DFT results

According to OFR2, gallium replacing tungsten (Ga$_{\mathrm{W}}$) in ditungsten boride (space group I4/mcm) (substituted fraction x = 1/16) (remark: doubtful: it includes the strain energy of another functional's geometry) has a substitution energy E$_{sub}$ of 1.34 eV.